[r2SCAN+rVV10] KNH2 in P21/m: density = 1.80 g/cm³, energy above competing phases = -104 meV/atom, cohesive energy = 3.05 eV/atom; vs lab value: density = 1.64 g/cm³ (298 K)
[DFT (r2SCAN)] Rb3Na2Os2O11 in P1, No. 1: density = 4.58 g/cm³, cohesive energy = 4.30 eV/atom
[DFT (PBE)] Ru3Sn7 in Im-3m, No. 229: density = 8.86 g/cm³, energy above competing phases = -75 meV/atom, cohesive energy = 4.43 eV/atom, states at Fermi level = 0.44 per eV per atom
[DFT (r2SCAN)] Na2SnTeO6 in P-31c, No. 163: density = 4.88 g/cm³, energy above competing phases = 33 meV/atom, cohesive energy = 4.12 eV/atom
[DFT (r2SCAN)] matlockite-type EuBrF: density = 6.45 g/cm³, energy above competing phases = -60 meV/atom, cohesive energy = 4.75 eV/atom
[DFT (PBE)] ScTi2Co in Cmcm, No. 63: density = 4.84 g/cm³, cohesive energy = 5.11 eV/atom, states at Fermi level = 1.39 per eV per atom
[DFT (r2SCAN)] KPt4As in Cmcm: density = 12.35 g/cm³, cohesive energy = 4.65 eV/atom, states at Fermi level = 0.64 per eV per atom
[r2SCAN+rVV10] K2TaNbSe6 in Cm: density = 5.04 g/cm³, energy above competing phases = 10 meV/atom, cohesive energy = 4.41 eV/atom, states at Fermi level = 0.11 per eV per atom